DFT results

* ordered Hf0.5Zr0.5Au5Ag2 in Cmmm: MS1 (remark: doubtful: it includes the strain energy of another functional's geometry) energy of mixing from ZrAu5Ag2 and HfAu5Ag2 in the I4/mmm structure 0.248 meV/atom